DFT results

[DFT (PBEsol)] B2 AuZn in Pm-3m, under biaxial strain of -1% in the (001) plane (remark: doubtful): energy relative to the unstrained cell = -1.503 meV/atom
[PET-OMAD-S+D3(BJ) (machine-learned potential)] tetragonal AgGaS2, (001) biaxial strain, ε∥ = +2%, ε⊥ = 0: energy relative to the unstrained cell = 8.087 meV/atom, mean in-plane stress, positive in tension = 3.030 GPa